Simulation summary

1. hcp Ru(10-10) surface with a single N adatom per surface supercell, cut with its top layer 0.78 Å above the next, 92 Å² surface cell: PBEsol + Boltzmann transport (remark: the same calculation in r2SCAN missed its lab check) diffuseness 1 - p of electron scattering (share of drift momentum lost, 0 if specular) 0.717, added resistivity times thickness per surface of a thick film (averaged over current directions) 4.87 μΩ cm nm, added resistivity times thickness per surface of a thick film (current along [1-210]) 6.25 μΩ cm nm, added resistivity times thickness per surface of a thick film (current along [0001]) 3.48 μΩ cm nm, diffuse-scattering cross-section per defect 25.2 Å², rise in resistivity times thickness over the clean surface's, scaled to one defect per nm² 1.71 μΩ cm nm
2. one silicon atom per cell adsorbed on CsCl-type IrAl(110), 101 Å² surface cell: LAK + Boltzmann transport (remark: the same calculation in r2SCAN missed its lab check on pure metals; a wider cell would probably scatter more) diffuseness 1 - p of electron scattering (share of drift momentum lost, 0 if specular) 0.328, added resistivity times thickness per surface of a thick film (averaged over current directions) 16.03 μΩ cm nm, added resistivity times thickness per surface of a thick film (current along [001]) 6.39 μΩ cm nm, added resistivity times thickness per surface of a thick film (current along [1-10]) 25.97 μΩ cm nm, diffuse-scattering cross-section per defect 4.4 Å², rise in resistivity times thickness over the clean surface's, scaled to one defect per nm² 2.14 μΩ cm nm
3. fcc Ir(100) under a thin melt-quenched Al2O3 layer, layer of 51 atoms per nm², mean of 2 samples, 118 Å² surface cell: PBEsol + SOC + Boltzmann transport (remark: the same calculation in r2SCAN missed its lab check; a learned potential made the layer) diffuseness 1 - p of electron scattering (share of drift momentum lost, 0 if specular) 0.675, added resistivity times thickness per surface of a thick film 5.19 μΩ cm nm
4. bcc Mo(110) with a single F adatom per supercell, 112 Å² surface cell: PBEsol + Boltzmann transport (remark: the same calculation in r2SCAN missed its lab check) diffuseness 1 - p of electron scattering (share of drift momentum lost, 0 if specular) 0.276, added resistivity times thickness per surface of a thick film (averaged over current directions) 2.83 μΩ cm nm, added resistivity times thickness per surface of a thick film (current along [001]) 3.01 μΩ cm nm, added resistivity times thickness per surface of a thick film (current along [1-10]) 2.64 μΩ cm nm, diffuse-scattering cross-section per defect 18.8 Å², rise in resistivity times thickness over the clean surface's, scaled to one defect per nm² 1.93 μΩ cm nm
5. fcc copper (111) surface beneath a thin melt-quenched layer of TiN, layer of 43 atoms per nm², mean of 2 samples, 89 Å² surface cell: r2SCAN + Boltzmann transport (remark: this method missed its lab check; a learned potential made the layer; so thin a layer can crystallize, which makes the result depend on the cell) diffuseness 1 - p of electron scattering (share of drift momentum lost, 0 if specular) 0.897, added resistivity times thickness per surface of a thick film 10.47 μΩ cm nm
6. fcc Ir(111) dosed at random with Cl to 3.9 atoms/nm² and then annealed, mean of 2 samples, 102 Å² surface cell: r2SCAN + Boltzmann transport (remark: this method missed its lab check) diffuseness 1 - p of electron scattering (share of drift momentum lost, 0 if specular) 0.889, added resistivity times thickness per surface of a thick film 5.21 μΩ cm nm
7. O-covered NiSi(010) (MnP structure type), 7.9 O atoms nm⁻², random deposition followed by annealing, mean of 2 samples, 114 Å² surface cell: LAK + Boltzmann transport (remark: the same calculation in r2SCAN missed its lab check on pure metals) diffuseness 1 - p of electron scattering (share of drift momentum lost, 0 if specular) 0.801, added resistivity times thickness per surface of a thick film (averaged over current directions) 17.43 μΩ cm nm, added resistivity times thickness per surface of a thick film (current along [100]) 14.25 μΩ cm nm, added resistivity times thickness per surface of a thick film (current along [001]) 20.60 μΩ cm nm
8. MnP-type PdSi(010) with a flat, clean surface, primitive surface cell: PBEsol + Boltzmann transport (remark: the same calculation in r2SCAN missed its lab check on pure metals) diffuseness 1 - p of electron scattering (share of drift momentum lost, 0 if specular) 0.448, added resistivity times thickness per surface of a thick film (averaged over current directions) 10.49 μΩ cm nm, added resistivity times thickness per surface of a thick film (current along [100]) 7.99 μΩ cm nm, added resistivity times thickness per surface of a thick film (current along [001]) 12.99 μΩ cm nm, diffuseness 1 - p of electron scattering (share of drift momentum lost, 0 if specular) (before relaxation) 0.440, added resistivity times thickness per surface of a thick film (if it were fully diffuse) 23.39 μΩ cm nm
9. C54 TiSi2(001) with a flat, clean surface, primitive surface cell, with a the shortest axis and c the longest: PBEsol + Boltzmann transport (remark: the same calculation in r2SCAN missed its lab check on pure metals; the bare face reconstructs in a wider cell) diffuseness 1 - p of electron scattering (share of drift momentum lost, 0 if specular) 0.096, added resistivity times thickness per surface of a thick film (averaged over current directions) 1.59 μΩ cm nm, added resistivity times thickness per surface of a thick film (current along [100]) 1.07 μΩ cm nm, added resistivity times thickness per surface of a thick film (current along [010]) 2.11 μΩ cm nm, diffuseness 1 - p of electron scattering (share of drift momentum lost, 0 if specular) (before relaxation) 0.085, added resistivity times thickness per surface of a thick film (if it were fully diffuse) 16.49 μΩ cm nm
10. CsCl-type OsAl(110) under a thin melt-quenched SiO2 layer, layer of 38 atoms per nm², mean of 2 samples, 102 Å² surface cell: PBEsol + SOC + Boltzmann transport (remark: the same calculation in r2SCAN missed its lab check on pure metals; a learned potential made the layer; the bare face reconstructs in this cell) diffuseness 1 - p of electron scattering (share of drift momentum lost, 0 if specular) 0.751, added resistivity times thickness per surface of a thick film (averaged over current directions) 8.73 μΩ cm nm, added resistivity times thickness per surface of a thick film (current along [001]) 7.08 μΩ cm nm, added resistivity times thickness per surface of a thick film (current along [1-10]) 10.37 μΩ cm nm
11. Si-terminated A15 Mo3Si(111) with a flat, clean surface, primitive surface cell: r2SCAN + Boltzmann transport (remark: this method missed its lab check on pure metals) diffuseness 1 - p of electron scattering (share of drift momentum lost, 0 if specular) 0.961, added resistivity times thickness per surface of a thick film 16.11 μΩ cm nm, diffuseness 1 - p of electron scattering (share of drift momentum lost, 0 if specular) (before relaxation) 0.960, added resistivity times thickness per surface of a thick film (if it were fully diffuse) 16.76 μΩ cm nm
12. Al-terminated θ-CuAl2(101) with a flat, clean surface, cut with its top layer 0.34 Å above the next (Cu) layer, primitive surface cell: LAK + Boltzmann transport (remark: the same calculation in r2SCAN missed its lab check on pure metals) diffuseness 1 - p of electron scattering (share of drift momentum lost, 0 if specular) 0.942, added resistivity times thickness per surface of a thick film (averaged over current directions) 14.40 μΩ cm nm, added resistivity times thickness per surface of a thick film (current along [010]) 15.21 μΩ cm nm, added resistivity times thickness per surface of a thick film (current along [10-1]) 13.62 μΩ cm nm, diffuseness 1 - p of electron scattering (share of drift momentum lost, 0 if specular) (before relaxation) 0.971, added resistivity times thickness per surface of a thick film (if it were fully diffuse) 15.29 μΩ cm nm
13. fcc iridium (100) surface beneath a thin melt-quenched layer of SiC, layer of 44 atoms per nm², mean of 2 samples, 118 Å² surface cell: PBEsol + Boltzmann transport (remark: the same calculation in r2SCAN missed its lab check; a learned potential made the layer) diffuseness 1 - p of electron scattering (share of drift momentum lost, 0 if specular) 0.706, added resistivity times thickness per surface of a thick film 5.18 μΩ cm nm
14. thin melt-and-quench TiN overlayer on the (110) surface of bcc Mo, layer of 45 atoms per nm², mean of 2 samples, 112 Å² surface cell: PBEsol + Boltzmann transport (remark: the same calculation in r2SCAN missed its lab check; a learned potential made the layer; so thin a layer can crystallize, which makes the result depend on the cell) diffuseness 1 - p of electron scattering (share of drift momentum lost, 0 if specular) 0.757, added resistivity times thickness per surface of a thick film (averaged over current directions) 7.76 μΩ cm nm, added resistivity times thickness per surface of a thick film (current along [001]) 8.74 μΩ cm nm, added resistivity times thickness per surface of a thick film (current along [1-10]) 6.77 μΩ cm nm
15. fcc Rh(100) under a thin melt-quenched TiN layer, layer of 43 atoms per nm², mean of 2 samples, 116 Å² surface cell: LAK + Boltzmann transport (remark: the same calculation in r2SCAN missed its lab check; a learned potential made the layer; so thin a layer can crystallize, which makes the result depend on the cell) diffuseness 1 - p of electron scattering (share of drift momentum lost, 0 if specular) 0.760, added resistivity times thickness per surface of a thick film 5.02 μΩ cm nm
16. bcc W(100) with a single Ti adatom per supercell, 161 Å² surface cell: LAK + Boltzmann transport (remark: the same calculation in r2SCAN missed its lab check; the bare face reconstructs in this cell) diffuseness 1 - p of electron scattering (share of drift momentum lost, 0 if specular) 0.599, added resistivity times thickness per surface of a thick film 13.73 μΩ cm nm, diffuse-scattering cross-section per defect 38.0 Å², rise in resistivity times thickness over the clean surface's, scaled to one defect per nm² 8.70 μΩ cm nm